crystal & space group & case & functional & result \\
\hline
rhombohedral Al$_2$BaO$_6$Ti & R-3 & R-3-type order, 33% pairs of dissimilar atoms & PBEsol & ΔE$_f$ -3.03 eV atom⁻¹ \\
hexagonal GaNiTa & P-62m & - & PBEsol & N(E) within ~0.2 eV of E$_F$ 0.475 states/eV per atom; total energy with respect to the F-43m structure -3.71 meV atom⁻¹ \\